First-principles data

According to TPSS, an As atom occupying a S lattice site (site 2 of 2) in Cd3SSe2 (space group R3) (1 in 4) (remark: doubtful: it includes the strain energy of another functional's geometry) has a substitution energy E_sub of 2.2 eV.
At the DFT (PBE) level, NiCoPd(11-20) surface (space group P3m1) (5.3 Å film) shows a γ_surf of 1.8 J/m2.
According to DFT (PBE), a vanadium atom occupying a Hf lattice site in HfNbO4 (space group P-4m2) (1 in 4) has a unit-cell parameter a of 3.549 Å, a c lattice constant of 5.131 Å, a mean dopant–neighbour distance over the 4 closest atoms of 1.856 Å and a relative change in volume per atom of -1.899 %.
At the DFT (PBEsol) level, a sheet of AlTe shows an ionisation energy of 4.8 eV.